{"compound": "tetragonal Nb₅Mo₃", "space_group": "P4/mmm, tetragonal", "method": "HSE12s", "atomic volume [Å³/atom]": 16.8}